DFT results

- cubic BAs [F-43m], Si on As's site next to interstitial H, charge 0: r²SCAN (remark: such values missed their lab check, which had only other elements; one k-point can split like atoms by about 0.3 eV) defect-induced change in the 1s binding energy of one boron atom 1.9 Å from the center of the defect (initial-state model, relative to the perfect crystal) 0.07 eV, defect-induced change in the 1s binding energy of one boron atom 2.1 Å from the center of the defect (initial-state model, relative to the perfect crystal) -0.61 eV, defect-induced change in the 1s binding energy of one boron atom 2.3 Å from the center of the defect (initial-state model, relative to the perfect crystal) -0.60 eV, defect-induced change in the 1s binding energy of one boron atom 2.4 Å from the center of the defect (initial-state model, relative to the perfect crystal) -0.59 eV, mean initial-state B 1s binding energy shift of 2 atoms at 3.6 Å from the defect centre, relative to the pristine crystal 0.06 eV, defect-induced change in the 1s binding energy of one boron atom 3.8 Å from the center of the defect (initial-state model, relative to the perfect crystal) 0.06 eV
- reaction Pt(CH3)2(Cp)* → Pt(CH3)(Cp)* + CH3* on Si-terminated PtSi(011) (axes b < a < c): RPBE//rev-vdW-DF2 activation barrier relative to the adsorbed reactant 0.48 eV
- bare zinc-blende ZnS(110), etch step *Zn + *SH + HCl(g) → *Zn-Cl + H2S(g) (HCl turning SH into H2S; once the site has reacted with 1 HCl), 1.22 nm² cell: transition-state theory on rev-vdW-DF2//r²SCAN+rVV10 (remark: not checked against measurements; a barrierless path may exist; the products lie above the transition state) log10 of the rate of passing over the activation barrier in s⁻¹ per available site, gas reactant at 1 Torr, 25 °C -0.8, log10 of the rate of passing over the activation barrier in s⁻¹ per available site, gas reactant at 1 Torr, 250 °C 0.4, log10 of the rate of passing over the activation barrier in s⁻¹ per available site, gas reactant at 1 Torr, 600 °C 1.1, log10 k_ads→TS (s⁻¹) at 25 °C, adsorbed state as reactant -0.5, log10 k_ads→TS (s⁻¹) at 250 °C, adsorbed state as reactant 4.9, log10 k_ads→TS (s⁻¹) at 600 °C, adsorbed state as reactant 7.7
- fluorinated monoclinic HfO2(001), with 7.6 bridging F per nm², surface Hf atom (bonded to 5 O and 2 F, and to F of the adsorbate; 1.3 Å below the adsorbate-free surface's top heavy atom) beside reacted NF3 (split into NO (with O from the slab, with no bond to the surface) and 3 × F (on Hf)), coverage 0.95 per nm²: HSE06 ΔSCF on r²SCAN+rVV10 geometries (remark: its lab check passed, but had no case like this; one of several forms of this termination; the surface is metastable, as it has a lower form; other products may be lower; less sure for a transition metal in a compound) Hf 4f7/2 chemical shift referenced to the substrate's own Hf 4f7/2 line 0.47 eV
- alpha-quartz SiO2(0001) bearing 9.7 geminal silanol groups per square nanometer, C atom (in C3H9Si; bonded to 3 H and Si; one of 3 alike) of the adsorbed product of the step O-H* + SiMe3(NMe2) → O-SiMe3* + HNMe2, adsorbed at a surface density of 0.70 × 10¹⁴ per cm²: PBEsol ΔSCF on r²SCAN+rVV10 geometries (remark: not checked against measurements; the product may have lower forms) C 1s binding energy shift vs. C bound to 3 H and Si in gas-phase DMATMS -0.09 eV
- *HCOO → *CO2 + *H over Ir(100): harmonic transition-state theory on rev-vdW-DF2 (remark: this method missed its lab check on barriers) 200 °C forward rate constant, log10(k/s⁻¹) 4.8, 300 °C forward rate constant, log10(k/s⁻¹) 6.1, 400 °C forward rate constant, log10(k/s⁻¹) 7.1, lg(k_rev/s⁻¹) at 300 °C, site-normalised, unit coverages 5.9
- V_O defect in the interface region of a-La2O3 on a-SiO2, 0.5 Å deep in the a-La2O3 layer measured from interface 1, bonded to 2 La and 1 Si: HISS (remark: one site in one model; shallow levels aren't counted; a nearby site is lower; a lower state of another sort isn't counted; a lower structure may be missing) equilibrium trap charge state with E_F at E_v of a-La2O3 2 e, equilibrium charge state at E_F = E_C in a-La2O3 0.00 e
- diamond-cubic Ge [Fd-3m], S on Ge's site next to interstitial F, in its lowest form at each charge: HSE charge-state +1 relaxation volume, Fermi level pinned to the valence band edge 12.2 Å^3, relaxation volume for q = +1, E_F at the CBM 20.4 Å^3, dΔE_f/dε for (001) in-plane biaxial strain (positive in tension), q = +1, ε_F = 0 at the VBM -72 meV/%, strain sensitivity of the defect formation energy under [110] uniaxial tensile stress, signed minimum over orientations (q = +1, Fermi level at VBM) -50 meV/%, formation energy change per unit tensile strain under [110] uniaxial stress, highest value over orientations, q = +1, E_F at the valence band maximum -20 meV/%
- clean (110) surface of GaAs, reaction Te(C2H5)2(g) → TeC2H5* + C2H5* (dissociative adsorption; TeC2H5 goes to the Ga atom and C2H5 to the As atom) at two bonded surface atoms (bare Ga and bare As), lateral cell area of 1.35 nm²: transition-state theory on HSE06-D3(BJ)//r²SCAN+rVV10 (remark: r2SCAN+rVV10 missed its lab check on barriers) log10 k_ads→TS (k in s⁻¹) at 400 °C -1.1, log10 k_ads→TS (k in s⁻¹) at 550 °C 1.6, log10 k_ads→TS (k in s⁻¹) at 700 °C 3.4
- β-Ga2O3 [C2/m], Nb on Ga's site, charge +1, spin 1/2, on the Ga site with 6 O at a mean 2.00 Å, about Cs symmetry: r²SCAN on HSE06 geometries total spin population on the Ga atoms 0.05 electrons, total spin population on the Nb atoms 0.77 electrons, total spin population on the O atoms 0.18 electrons
- amorphous InGaO_x (In/Ga = 1/5), 11 O atoms (those within 4 Å of the defect) at an O vacancy (charge +2; the missing O was bonded to 1 In and 2 Ga; nearest metals Ga at 2.2 Å, In at 2.3 Å, Ga at 2.7 Å, Ga at 2.9 Å and Ga at 3.3 Å): r²SCAN (remark: not checked against measurements; a learned potential made the glass; without the cell's charged background, about 0.2 eV higher per unit of positive charge) mean O 1s binding energy shift in the initial-state approximation, relative to the same atoms without the defect 0.40 eV
- Hf(HI)NI3* dissociation into HfNI3* and HI* on the Hf/N-terminated HfN(100) surface: r²SCAN+rVV10//rev-vdW-DF2 (remark: the same calculation in rev-vdW-DF2 missed its lab check; freeing the products takes more than this barrier; only an estimate, as no saddle converged; a reactant or product has no intact minimum) activation barrier relative to the adsorbed reactant 0.32 eV
- dissociation of MoF5* into MoF4* and F* on the Si-terminated (112) surface of tetragonal MoSi2 precovered with 14.5 F atoms/nm², lateral cell area: 1.24 nm²: optB88-vdW//rev-vdW-DF2 (remark: the same calculation in rev-vdW-DF2 missed its lab check on clean surfaces' barriers; the layer has a lower arrangement that the search missed; the surface itself rearranges; counts from the reactant's rearranged layer; the top may be too high, as its layer is in a higher form than the reactant's; may include a further rebuilding of the surface; it binds differently on the clean surface) ΔΔE_TS (covered − clean, each vs. gas phase) 3.33 eV
- an N vacancy near the interface of Si3N4 on Si(001), 2.3 Å into the amorphous Si3N4 from interface 2, at a site bonded to 3 Si: r²SCAN (remark: one site in one model; includes a wider rearrangement of the stack; the carrier is trapped on other atoms nearby; its rebonding leaves an atom further out short of a bond; the same calculation in HSE06 missed its lab check) E_t − E_v (+1/0), Si 0.45 eV, E_t − E_v (0/-1), Si 0.66 eV
- a-InGaZnO (In:Ga:Zn = 1:4:1), O atom (bonded to 3 Ga at 1.84 to 2.04 Å), no defects, quench #3: LAK on r²SCAN geometries (remark: such values missed their lab check; a learned potential made the glass) ¹⁷O C_Q 4.17 MHz
- Ta-site Zn in amorphous Ta75Si25, unweighted average over sites: r²SCAN (remark: not checked against measurements; a learned potential made the glass; sites were chosen for an easy hop of the host's atom) binding energy to a neighboring Ta vacancy (positive = attractive) 0.15 eV